freestanding (001)-oriented Hf0.5Zr0.5O2 thin film 12 cation layers thick, cut from the ferroelectric orthorhombic Pca2_1 phase, c-axis polarization, alternating hafnium and zirconium planes, uptake of 1 OH⁻ per 26 Å² on the positive face and as many H⁺ on the negative face by PBEsol on r2SCAN+rVV10 geometries (remark: not checked against measurements) => γ_surf (mean of both faces, relative to the crystal and free H2O at 0 K) 1.20 J/m^2, total energy referenced to the bulk monoclinic (P21/c) crystal and isolated H2O molecules at T = 0 K 220.8 meV per cation, parent-crystal ΔE vs. bulk monoclinic (P21/c) 55.8 meV per cation
free-standing (100) slab of tetragonal (P42/nmc) ZrO2 with 8 cation layers, top and bottom surfaces each with 1 × (3 O removed, 2 N put in their place) per 37 Å² in-plane cell, indices in the 3.6 × 3.6 × 5.2 Å basis by r2SCAN on r2SCAN+rVV10 geometries (remark: not checked against measurements; it may have no barrier to the lower form; only metastable) => γ_surf (mean of both faces, relative to the crystal and free NH3 and H2O at 0 K) 3.44 J/m^2, relative energy (references: monoclinic P21/c bulk, free NH3 and free H2O, 0 K) 1083.4 meV per cation, abs. face-to-face vacuum-level offset 0.00 eV
a free-standing (111) film of 4 cation layers cut from polar orthorhombic (Pca21) HfO2, polar axis c, 1×2 cell, with 1 × (O²⁻ added on the positive face and O²⁻ taken off on the negative face) per 90 Å² cell by r2SCAN on r2SCAN+rVV10 geometries (remark: not checked against measurements) => γ_surf (mean of both faces) 1.43 J/m^2, E − E(bulk monoclinic P21/c) 562.3 meV per cation, parent-crystal ΔE vs. bulk monoclinic (P21/c) 61.7 meV per cation, ΔE per added surface charge pair vs. the bare slab (ΔE < 0 is favorable) -0.410 eV, electron potential energy in vacuum outside the positive polar surface minus that outside the negative one 0.36 eV
free-standing TiO2 in the rutile structure (P42/mnm, (101) slab, thickness = 6 cation layers), 2×1 cell, with 1 × (O replaced by 2 F) on each face per 50 Å² cell by PBEsol on r2SCAN+rVV10 geometries (remark: not checked against measurements) => γ_surf (mean of both faces, relative to the crystal and free HF and H2O at 0 K) 0.52 J/m^2, reaction energy relative to the bare film per O replaced by 2 F, consuming HF and releasing H2O (negative if favorable) -1.907 eV, abs. face-to-face vacuum-level offset 0.01 eV